DFT results

Within SCAN+rVV10, Hf₂SiGeO₈ (C222) is found to have a V/N of 12 A^3/atom.
Within optB88-vdW, MoRu₅ (P-62m) is found to have a V/N of 14 A^3/atom.